First-principles data

| formula | system | theory | remark | result |
|---|---|---|---|---|
| m-ZrO2(-111) hydroxylated with 4.5 bridging OH nm⁻² | reaction MoCp2H2 → MoH(C5H5)2* + H* (MoCp2H2 = bis(cyclopentadienyl)dihydridomolybdenum), simulation cell cross-section 1.33 nm² | ωB97M-V//r2SCAN+rVV10 | not checked against measurements | annealed-surface reaction energy, separated reactants to adsorbed products -0.12 eV |
| gas-phase reaction GaEt3 + HF → GaEt2F + C2H6 | - | CCSD(T)//PBE0-D3(BJ) | - | molar enthalpy of reaction, Δ_rH_m, at 298 K -122.7 kJ/mol |